First-principles data

r²SCAN+rVV10 with HSE06 band edges run on In2Ta3Cl9 (space group C2/m), Ta vacancy, site 8j at 0.13 0.4 0.14 (remark: further charges may be stable) finished: (0/1−) thermodynamic transition level above the valence band edge = 0.41 eV, (0/1−) thermodynamic transition level below the conduction band edge = 1.26 eV, (1−/2−) thermodynamic transition level above the valence band edge = 0.60 eV, (1−/2−) thermodynamic transition level below the conduction band edge = 1.06 eV, (2−/3−) thermodynamic transition level above the valence band edge = 1.55 eV, (2−/3−) thermodynamic transition level below the conduction band edge = 0.12 eV
r²SCAN+rVV10 with HSE06 band edges run on BaLaAuTeSe2 (space group Cmcm), Te vacancy (remark: further charges may be stable) finished: zero-phonon line for electron capture in charge state +2 = 1.30 eV, structural relaxation energy after a defect of charge +2 captures an electron = 0.54 eV, mean phonon energy ħω for electron capture at q = +2 = 10 meV, lower bound on the Huang–Rhys factor S for electron capture in charge state +2 = 56.5, classical barrier for nonradiative electron capture in the +2 charge state = 0.26 eV, emission maximum assuming radiative electron capture by a center of charge +2 = 0.76 eV
r²SCAN+rVV10 run on AgIn5Te8 (space group P-42m), (001) surface, ending in half a plane of Ag over 2 Te finished: E − E_VBM of occupied surface states = 0.11 eV, isotropic surface stress f (tensile positive) = 0.2 N/m
r²SCAN run on wurtz-stannite Cu₂MgSiSe₄, (110) facet, MgSe termination above CuSe finished: Se surface-atom displacement along the outward normal, referenced to the slab center = 0.09 angstrom, Mg surface-atom displacement along the outward normal, referenced to the slab center = -0.98 angstrom